DFT results

compound & space group & case & method & remark & result & experiment \\
\hline
MoV$_5$ & C2/m, monoclinic & - & r²SCAN & - & a-axis length 9.022 Å; cell length b 4.254 Å; lattice parameter c 5.214 Å; mass density 7.121 g/cm3; average nearest-neighbor distance 2.574 Å; angle β between the conventional lattice vectors a and c 125.2 ° & - \\
zirconium nitride & P6$_3$/mmc, hexagonal & - & r²SCAN & - & elastic stiffness c13 122.1 GPa; elastic stiffness c33 546.3 GPa; elastic stiffness c44 112.9 GPa; Hill-averaged Poisson ratio 0.254; longitudinal wave speed c$_L$ in a polycrystal 7.998 km s⁻¹; shear sound speed (polycrystalline) 4.596 km s⁻¹ & ZrN (Fm-3m): Poisson's ratio 0.25 \\
Cu & Fm-3m & - & HSE & - & DOS within ~0.2 eV of E$_F$ 0.224 states/eV per atom; mean carrier speed at the Fermi energy 14.47 10⁵ m/s & - \\
Ga$_2$AuCu$_3$Ca$_4$ & Cm, monoclinic & -1% equibiaxial strain in (001) & r²SCAN & - & atomic volume 20.8 A^3/atom & - \\
Li$_4$OI$_2$ & I4/mmm, tetragonal & lattice fixed to that of Li$_4$OBr$_2$ & r²SCAN+D3(BJ)-ATM & - & frequency of the lowest Γ-point optical mode (negative values denote imaginary frequencies) 92.63 cm⁻¹; mean clamped-ion dielectric constant 4.372; mean long-wavelength refractive index 2.091; optical birefringence (extraordinary minus ordinary) -0.004 & - \\
MgNaRb$_2$F$_6$ & Fm-3m, cubic & - & PET-MAD-S 1.6 (machine-learned potential) & - & incompressibility 42 GPa & - \\
Pt$_2$KSe$_3$ & R-3m, rhombohedral & - & DFT-LDA & - & computed electronic band gap 0.72 eV & - \\
AlCdSbSe & R3m, rhombohedral & - & GW (G₀W₀@HSE06) & - & computed electronic band gap 1.58 eV & - \\
Sr$_2$GeAl$_7$ & P-4m2, tetragonal & - & SevenNet-0 (machine-learned potential) & - & Voigt–Reuss–Hill shear modulus 11.59 GPa; Young's modulus E in the Hill approximation 32.26 GPa; elastic stiffness c11 66.52 GPa; elastic stiffness c12 31.97 GPa; elastic stiffness c13 45.73 GPa; elastic stiffness c33 79.13 GPa & - \\
Ta2Si & I4/mcm & +1.2% biaxial strain in the (110) plane & HSE & without LO-TO splitting & highest optical phonon frequency at Γ 426 cm⁻¹ & - \\
RbLiZnF6 & P312 & - & PET-OMAD-S (machine-learned potential) & - & frequency of the lowest Γ-point optical mode (negative values denote imaginary frequencies) 66.77 cm⁻¹ & - \\
Al$_4$Co$_5$MnFe$_2$ & I4/mmm, tetragonal & - & GGA-PBEsol & - & energy of mixing ΔE$_{mix}$ (reference states: FeCo$_3$Al$_2$ and FeMn$_3$Al$_2$, both in space group P4/mmm) 40.83 meV/atom; Hill-averaged Poisson ratio 0.288; longitudinal wave speed c$_L$ in a polycrystal 6.684 km s⁻¹; shear sound speed (polycrystalline) 3.647 km s⁻¹; Debye temperature Θ$_D$ from the average sound velocity 538.6 K & - \\